A (0001)-oriented surface of beta-Si<sub>3</sub>N<sub>4</sub> (P6<sub>3</sub>/m) (5.9-Å-thick slab) was studied in r2SCAN+D3(BJ) (remark: doubtful: it includes the strain energy of another functional's geometry), where its surface energy equals 3.10 J/m². When Si3N4 (phase not stated) is measured, the mean surface energy is 1.8 J/m² (clean powder surface). A (11-20)-oriented surface of AlInAsSb (R3m) (8.7-Å-thick slab) was studied in DFT-PBE (remark: doubtful: it includes the strain energy of another functional's geometry), where its surface energy equals 0.47 J/m². Within DFT-PBEsol, a (001)-oriented surface of AlGaCu<sub>2</sub>O<sub>4</sub> (Pnnm) (4.4-Å-thick slab) is found to have a surface energy of 1.34 J/m². Within DFT-PBEsol, the (100) surface of Li2VAlO4 (Pmmn) (4.0 Å film) is found to have a surface energy of 0.67 J/m².